Computed values

KSrBr₃(110) surface (space group Cmcm, #63), 12.6 Å slab by MS-B86bl → calculated band gap 4.7 eV